Calculated properties

SevenNet-0 (machine-learned potential) gives Zr6O2N (space group No. 162) (on the lattice of Zr6C2N) an elastic tensor component C44 of 46.18 GPa, a ν_VRH of 0.332, an isotropic aggregate V_P of 5.708 km s⁻¹, an isotropic aggregate V_S of 2.862 km s⁻¹ and a Debye temperature from elastic constants of 370.5 K.

rVV10 predicts that UNBr (space group P4/nmm) has an elastic tensor component C44 of 19.51 GPa, a maximum local spin moment of 1.594 μ_B and a ν_VRH of 0.250.

MACE-MPA-0 (machine-learned potential) predicts that Ti5Ge3C (space group P63/mcm) has an elastic tensor component C44 of 94.94 GPa, a ν_VRH of 0.258, an isotropic aggregate V_P of 6.830 km s⁻¹, an isotropic aggregate V_S of 3.899 km s⁻¹ and a Debye temperature from elastic constants of 529.5 K.

SG4 gives ZrPd5Zn (space group P4/mmm) an elastic tensor component C44 of 81.46 GPa, a ν_VRH of 0.329, an isotropic aggregate V_P of 4.864 km s⁻¹, an isotropic aggregate V_S of 2.454 km s⁻¹ and a Debye temperature from elastic constants of 326.3 K.

vdW-DF2 gives In2Al4As3Bi3 (space group No. 156) an elastic tensor component C44 of 17.02 GPa, a ν_VRH of 0.276, an isotropic aggregate V_P of 3.461 km s⁻¹, an isotropic aggregate V_S of 1.924 km s⁻¹ and a Debye temperature from elastic constants of 199.4 K.

r2SCAN predicts that LiHfRhGe (space group F-43m) has an elastic tensor component C44 of 103.6 GPa, a ν_VRH of 0.301, an isotropic aggregate V_P of 4.944 km s⁻¹, an isotropic aggregate V_S of 2.635 km s⁻¹ and a Debye temperature from elastic constants of 356.1 K.

PBEsol predicts that BeHg3S2Se2 (space group No. 160) has an elastic tensor component C44 of 16.35 GPa, a ν_VRH of 0.367, an isotropic aggregate V_P of 3.373 km s⁻¹, an isotropic aggregate V_S of 1.548 km s⁻¹ and a Debye temperature from elastic constants of 179.8 K.

SevenNet-l3i5 (machine-learned potential) predicts that TaMnRh6 (space group No. 123) has an elastic tensor component C44 of 104.8 GPa, a ν_VRH of 0.344, an isotropic aggregate V_P of 5.181 km s⁻¹, an isotropic aggregate V_S of 2.527 km s⁻¹ and a Debye temperature from elastic constants of 346.5 K.

PET-OMAD-S+D3(BJ) (machine-learned potential) gives Ga3AlTeSe3 (space group No. 156) an elastic tensor component C44 of 13.15 GPa and a ν_VRH of 0.261.

EAM (force field) gives Cu4Ni (space group No. 139) an elastic tensor component C44 of 84.34 GPa, a ν_VRH of 0.312, an isotropic aggregate V_P of 4.851 km s⁻¹, an isotropic aggregate V_S of 2.538 km s⁻¹ and a Debye temperature from elastic constants of 372.8 K.

PET-MAD-S 1.6 (machine-learned potential) gives BeMg4Te5 (space group No. 82) an elastic tensor component C44 of 21.87 GPa, a ν_VRH of 0.317, an isotropic aggregate V_P of 3.884 km s⁻¹, an isotropic aggregate V_S of 2.012 km s⁻¹ and a Debye temperature from elastic constants of 212.9 K.

r2SCAN gives LuCu6N8 (space group No. 225) an elastic tensor component C44 of 39.04 GPa, a maximum local spin moment of 0.359 μ_B, a ν_VRH of 0.391, an isotropic aggregate V_P of 5.838 km s⁻¹, an isotropic aggregate V_S of 2.469 km s⁻¹ and a Debye temperature from elastic constants of 357.2 K.

Stillinger-Weber (force field) gives CdHg4S5 (space group No. 82) an elastic tensor component C44 of 32.54 GPa, a ν_VRH of 0.321, an isotropic aggregate V_P of 3.808 km s⁻¹, an isotropic aggregate V_S of 1.955 km s⁻¹ and a Debye temperature from elastic constants of 222.7 K.

PET-OMat-S (machine-learned potential) gives TiMoN2 (space group P63/mmc) an elastic tensor component C44 of 201.6 GPa, a ν_VRH of 0.244, an isotropic aggregate V_P of 8.870 km s⁻¹, an isotropic aggregate V_S of 5.158 km s⁻¹ and a Debye temperature from elastic constants of 792.8 K.

PET-OMat-S (machine-learned potential) predicts that Mn2CoPd9 (space group No. 123) has an elastic tensor component C44 of 82.94 GPa, a ν_VRH of 0.332, an isotropic aggregate V_P of 4.566 km s⁻¹, an isotropic aggregate V_S of 2.292 km s⁻¹ and a Debye temperature from elastic constants of 311.3 K.

PET-MAD-S 1.6 (machine-learned potential) predicts that Hg5ZnSe3Te3 (space group No. 156) has an elastic tensor component C44 of 11.01 GPa, a ν_VRH of 0.358, an isotropic aggregate V_P of 2.870 km s⁻¹, an isotropic aggregate V_S of 1.351 km s⁻¹ and a Debye temperature from elastic constants of 143.5 K.

PBEsol predicts that Au8Ge (space group I4/mmm) has an elastic tensor component C44 of 27.36 GPa and a ν_VRH of 0.456.

PET-OMAD-S (machine-learned potential) gives BaCa2Zn2CdSn (space group No. 160) an elastic tensor component C44 of 17.69 GPa, a ν_VRH of 0.265, an isotropic aggregate V_P of 3.308 km s⁻¹, an isotropic aggregate V_S of 1.872 km s⁻¹ and a Debye temperature from elastic constants of 204.0 K.

PET-MAD-S 1.6 (machine-learned potential) predicts that InB2NSb2 (space group No. 156) has an elastic tensor component C44 of 32.98 GPa, a ν_VRH of 0.262, an isotropic aggregate V_P of 5.165 km s⁻¹, an isotropic aggregate V_S of 2.932 km s⁻¹ and a Debye temperature from elastic constants of 373.3 K.

SevenNet-l3i5 (machine-learned potential) predicts that Co4RuSi5 (space group No. 83) (remark: doubtful: it relaxed to a cell whose proportions differ from the given one's by over 8%) has an elastic tensor component C44 of 74.44 GPa, a ν_VRH of 0.420, an isotropic aggregate V_P of 5.500 km s⁻¹, an isotropic aggregate V_S of 2.044 km s⁻¹ and a Debye temperature from elastic constants of 307.2 K.

PET-OMat-S (machine-learned potential) gives AgCu5 (space group No. 155) an elastic tensor component C44 of 33.47 GPa, a ν_VRH of 0.373, an isotropic aggregate V_P of 4.417 km s⁻¹, an isotropic aggregate V_S of 1.985 km s⁻¹ and a Debye temperature from elastic constants of 284.5 K.

PBEsol predicts that Ti6Y2N (space group P-3m1) has an elastic tensor component C44 of 46.73 GPa, a ν_VRH of 0.327, an isotropic aggregate V_P of 5.098 km s⁻¹, an isotropic aggregate V_S of 2.585 km s⁻¹ and a Debye temperature from elastic constants of 328.0 K.

PET-OMat-S (machine-learned potential) gives ScCu4As2 (space group No. 136) an elastic tensor component C44 of 36.54 GPa, a ν_VRH of 0.340, an isotropic aggregate V_P of 4.758 km s⁻¹, an isotropic aggregate V_S of 2.343 km s⁻¹ and a Debye temperature from elastic constants of 318.9 K.

PBEsol gives wurtzite HgS (space group No. 186) an elastic tensor component C44 of 13.05 GPa, a ν_VRH of 0.381, an isotropic aggregate V_P of 3.260 km s⁻¹, an isotropic aggregate V_S of 1.429 km s⁻¹ and a Debye temperature from elastic constants of 163.0 K. In the lab, HgS (cinnabar, P3121) shows a longitudinal speed of sound of 2.4 km/s and a transverse speed of sound of 1.27 km/s. In the lab, HgS (phase not stated) shows a Debye temperature of 152 K (calorimetric, extrapolated to 0 K).

MEAM (force field) predicts that CrCo3 (space group No. 139) has an elastic tensor component C44 of 69.04 GPa, a ν_VRH of 0.352, an isotropic aggregate V_P of 5.714 km s⁻¹, an isotropic aggregate V_S of 2.730 km s⁻¹ and a Debye temperature from elastic constants of 409.4 K.

SevenNet-0 (machine-learned potential) gives KB2AsO6 (space group No. 148) an elastic tensor component C44 of 16.69 GPa, a ν_VRH of 0.237, an isotropic aggregate V_P of 5.866 km s⁻¹, an isotropic aggregate V_S of 3.443 km s⁻¹ and a Debye temperature from elastic constants of 496.2 K.

MACE-MPA-0 (machine-learned potential) predicts that Zr2V3Mo2 (space group R-3m) (remark: doubtful: it relaxed to a cell whose proportions differ from the given one's by over 8%) has an elastic tensor component C44 of 47.27 GPa, a ν_VRH of 0.413, an isotropic aggregate V_P of 5.108 km s⁻¹, an isotropic aggregate V_S of 1.969 km s⁻¹ and a Debye temperature from elastic constants of 260.9 K.

MACE-MPA-0 (machine-learned potential) gives Ti10Mn8FeNi (space group No. 139) an elastic tensor component C44 of 54.40 GPa, a ν_VRH of 0.314, an isotropic aggregate V_P of 6.306 km s⁻¹, an isotropic aggregate V_S of 3.284 km s⁻¹ and a Debye temperature from elastic constants of 463.0 K.

PET-OMat-S (machine-learned potential) predicts that Hf2MnIr2NiAl2 (space group No. 115) (on the lattice of Ti2MnIr2NiAl2) has an elastic tensor component C44 of 115.6 GPa, a ν_VRH of 0.348, an isotropic aggregate V_P of 5.462 km s⁻¹, an isotropic aggregate V_S of 2.635 km s⁻¹ and a Debye temperature from elastic constants of 369.6 K.

MACE-MPA-0 (machine-learned potential) gives Co2NiAl4 (space group R-3m) an elastic tensor component C44 of 76.56 GPa, a ν_VRH of 0.267, an isotropic aggregate V_P of 7.100 km s⁻¹, an isotropic aggregate V_S of 4.001 km s⁻¹ and a Debye temperature from elastic constants of 564.9 K.

PET-OMAD-S (machine-learned potential) gives In3GaAs3Bi (space group No. 123) an elastic tensor component C44 of 9.08 GPa, a ν_VRH of 0.344, an isotropic aggregate V_P of 3.461 km s⁻¹, an isotropic aggregate V_S of 1.688 km s⁻¹ and a Debye temperature from elastic constants of 196.2 K.

EAM (force field) gives FePt3 (space group No. 166) (on the lattice of MoPt3) an elastic tensor component C44 of 32.82 GPa, a ν_VRH of 0.387, an isotropic aggregate V_P of 3.516 km s⁻¹, an isotropic aggregate V_S of 1.512 km s⁻¹ and a Debye temperature from elastic constants of 205.4 K.